Computed values

* Au (Fm-3m), Fe solute atom at an Au lattice site, coherent TB on (111),: RPBE on r2SCAN geometries (remark: not checked against measurements; an electronic state is unsure) ΔE_seg (site adjacent to the fault plane, nearest position, negative = segregation favored) 0.047 eV, segregation energy at the lowest-energy site near the fault (negative = bound) 0.012 eV
* single P_Al defect 2.9 Å beneath the Al-terminated NiAl(100) surface: RPBE on rescaled rev-vdW-DF2 geometries (remark: the same calculation in rev-vdW-DF2 missed its lab check on pure metals; reference state: run without spin, though it may be magnetic) energy of the impurity at this site relative to the same kind of site 5.7 Å deep (negative means more stable here) 0.10 eV
* Ru (P63/mmc), Ir solute atom at an Ru lattice site, coherent TB on (10-12),: r2SCAN (remark: not checked against measurements) segregation energy E_seg at the fault-plane site with the smaller atomic volume, negative if segregation is favourable 0.070 eV, segregation energy at the lowest-energy site near the fault (negative = bound) 0.016 eV
* Ir (Fm-3m), Cu_Ir at the unstable stacking fault along the 1/6[11-2] slip path on (111): r2SCAN (remark: not checked against measurements) ΔE_seg (site adjacent to the fault plane, nearest position, negative = segregation favored) -0.188 eV, change in fault energy per 1% of sites, estimated for a dilute random solid solution -7.3 mJ/m²
* Al (Fm-3m), Pd on Al's site at the top of the slip by 1/6[11-2] on (111): r2SCAN (remark: not checked against measurements) ΔE_seg (site adjacent to the fault plane, nearest position, negative = segregation favored) -0.001 eV, segregation energy at the lowest-energy site near the fault (negative = bound) -0.035 eV, change in fault energy per 1% of sites, estimated for a dilute random solid solution 1.0 mJ/m²
* SiC (P63mc), one N atom replacing Si at a (6,2) stacking fault (double Shockley type) on the (0001) plane, 4H, Zhdanov sequence towards the Si face, q = +1: PBEsol on rescaled r2SCAN geometries (VASP) (remark: not checked against measurements; uncertain by about 0.01 eV from the potential step across the fault) energy change on moving the guest from a bulk cubic site on its lower-energy side of the polar fault to the site nearest the fault plane (negative if bound) 0.115 eV, energy change on moving the guest from a bulk cubic site on its lower-energy side of the polar fault to the lowest-energy site near the fault (negative if bound) 0.060 eV
* I in place of one Si atom 0.6 Å below the Co/Si-terminated CoSi(100) surface, I relaxes off the site: BEEF-vdW on rescaled rev-vdW-DF2 geometries (remark: the same calculation in rev-vdW-DF2 missed its lab check on pure metals) energy of the impurity at this site relative to the same kind of site 4.4 Å deep (negative means more stable here) -4.95 eV
* TiN (Fm-3m), Ta on Ti's site at the coherent twin boundary through the cations on (111): r2SCAN (remark: not checked against measurements) ΔE_seg (site adjacent to the fault plane, nearest position, negative = segregation favored) -0.566 eV, change in fault energy per 1% of sites, estimated for a dilute random solid solution -11.3 mJ/m²
* GaN (P63mc), scandium replacing gallium at the prismatic stacking fault on the (11-20) plane, 1/2[1-101] translation, in the 0 charge state: r2SCAN (remark: not checked against measurements) ΔE_seg (site adjacent to the fault plane, nearest position, negative = segregation favored) -0.181 eV
* Mo (Im-3m), Mo vacancy at the top of the slip by 1/2[11-1] on (112): r2SCAN (remark: not checked against measurements; may be too low, as whole planes slid) ΔE_seg (site adjacent to the fault plane, nearest position, negative = segregation favored) -1.690 eV
* Rh (Fm-3m), Ir_Rh at the unstable stacking fault along the 1/6[11-2] slip path on (111): RPBE on r2SCAN geometries (remark: not checked against measurements) ΔE_seg (site adjacent to the fault plane, nearest position, negative = segregation favored) 0.049 eV, segregation energy at the lowest-energy site near the fault (negative = bound) -0.010 eV
* W (Im-3m), Pt on W's site at the top of the slip by 1/2[11-1] on (112): r2SCAN (remark: not checked against measurements) ΔE_seg (site adjacent to the fault plane, nearest position, negative = segregation favored) -1.508 eV
* Cu (Fm-3m), Li on Cu's site at the top of the slip by 1/6[11-2] on (111): RPBE on r2SCAN geometries (remark: not checked against measurements) ΔE_seg (site adjacent to the fault plane, nearest position, negative = segregation favored) -0.030 eV
* Si (Fd-3m), In solute atom at an Si lattice site, coherent TB on (111),, 0 charge state, its own carrier present, heavy-doping regime: PBEsol on rescaled r2SCAN geometries (VASP) (remark: not checked against measurements) ΔE_seg (site adjacent to the fault plane, nearest position, negative = segregation favored) -0.099 eV
* GaAs (F-43m), P substituting for As at the (110) antiphase boundary, after a lateral shift from the ideal structure, charge state 0: HSE06 on r2SCAN geometries (VASP) (remark: not checked against measurements; the reference site may not be converged) ΔE_seg (site adjacent to the fault plane, nearest position, negative = segregation favored) 0.025 eV, segregation energy at the lowest-energy site near the fault (negative = bound) -0.023 eV
* InN (P63mc), Tl on In's site at the I1 stacking fault on (0001), charge 0: HSE06 on r2SCAN geometries (remark: not checked against measurements) ΔE_seg (site adjacent to the fault plane, nearest position, negative = segregation favored) -0.016 eV, segregation energy at the lowest-energy site near the fault (negative = bound) -0.025 eV
* ZnSe (F-43m), S_Se at the (111) intrinsic stacking fault, q = 0: HSE06 on r2SCAN geometries (remark: not checked against measurements) ΔE_seg (site adjacent to the fault plane, nearest position, negative = segregation favored) 0.001 eV, segregation energy at the lowest-energy site near the fault (negative = bound) 0.001 eV
* BN (F-43m), Cd_B at the (111) intrinsic stacking fault, q = -1: HSE06 on r2SCAN geometries (remark: not checked against measurements) dopant segregation energy at the site closest to the fault plane, taken from the side of the polar fault with the lower dopant energy, negative values meaning segregation is favored -0.538 eV
* BAs (F-43m), P solute atom at an As lattice site, coherent TB on (111),, twinned by rotation, not reflection, net charge 0: r2SCAN (VASP) (remark: not checked against measurements) ΔE_seg (site adjacent to the fault plane, nearest position, negative = segregation favored) 0.038 eV, segregation energy at the lowest-energy site near the fault (negative = bound) -0.002 eV
* GaP (F-43m), Zr substituting for Ga at the (110) antiphase boundary, after a lateral shift from the ideal structure, charge state +1: HSE06 on r2SCAN geometries (VASP) (remark: not checked against measurements; the reference site may not be converged) ΔE_seg (site adjacent to the fault plane, nearest position, negative = segregation favored) 0.583 eV, segregation energy at the lowest-energy site near the fault (negative = bound) -0.127 eV
* InP (F-43m), Bi on P's site at the antiphase boundary on (110), after sliding sideways from the ideal structure, charge 0: PBEsol on r2SCAN geometries (remark: not checked against measurements; the reference site may not be converged) ΔE_seg (site adjacent to the fault plane, nearest position, negative = segregation favored) -0.186 eV
* Al3Sc (Pm-3m), Pd substituting for Sc at the (111) antiphase boundary, R = 1/2[1-10]: r2SCAN (VASP) (remark: not checked against measurements; the reference site may not be converged; a lower structure may be missing) ΔE_seg (site adjacent to the fault plane, nearest position, negative = segregation favored) -0.720 eV, change in the fault energy per 1% of sites (of the Sc sites, estimated for a dilute random solution) -8.3 mJ/m²
* Pt (Fm-3m), Te solute atom at an Pt lattice site, coherent TB on (111),: r2SCAN (remark: not checked against measurements) ΔE_seg (site adjacent to the fault plane, nearest position, negative = segregation favored) -0.152 eV
* InAs (F-43m), As vacancy at the coherent twin boundary on (111), a rotation twin, charge +1: HSE06 on r2SCAN geometries (remark: not checked against measurements; the reference site may not be converged) dopant segregation energy at the site closest to the fault plane, taken from the side of the polar fault with the lower dopant energy, negative values meaning segregation is favored -0.031 eV